DFT results

Formula; Symmetry; Functional; Result
ScLi₂Cl₅; Cmcm, orthorhombic; r2SCAN shifted to the HSE06 gap; "refractive index at 589 nm for light polarized along a 1.72; index of refraction along b at a wavelength of 589 nm 1.75; refractive index n_c at 589 nm 1.78"
C₁₂H₁₂O₃S; P1̄, triclinic; r2SCAN+rVV10; "density of states effective mass for electrons 6.4 mₑ; effective conduction band density of states (300 K) 4.1e+20 per cm³; splitting between the lowest and second-lowest conduction bands 0.07 eV; hole effective mass m_h* 7.1 mₑ; hole density-of-states effective mass 7.2 mₑ; N_v at 300 K 4.8e+20 per cm³"